Calculated properties

1. planar-constrained hexagonal h-ZnO doped with Al on 4.17% of cation sites and charge-balanced by 2.08% cation vacancies, stress-free, Zn₄₅Al₂O₄₈ SQS supercell, one configuration: r2SCAN+rVV10 mean qB(Zn) 1.31 e, mean qB(Al) 2.58 e, mean qB(O) -1.34 e